Bi substituting for S in WMoSe3S (space group P3m1) (25% Bi) was studied in LDA, where its computed widest gap near the Fermi level equals 0.774 eV and its computed gap between filled and empty levels equals 0.000 eV.

A neutral oxygen interstitial in wurtzite CuH (supercell of 48 atoms) was studied in HSE06, where its computed widest gap near the Fermi level equals 1.692 eV and its computed gap between filled and empty levels equals 1.692 eV.

Within MS2, P substituting for Si (site 1 of 5) in TiSi5C6 (space group P3m1) (20% P) is found to have a computed widest gap near the Fermi level of 0.673 eV and a computed gap between filled and empty levels of 0.000 eV.

Within PBEsol+U, H4MnO2Cl2 (space group C2/m) (remark: not the ground state) is found to have a computed widest gap near the Fermi level of 4.111 eV and a computed gap between filled and empty levels of 4.111 eV.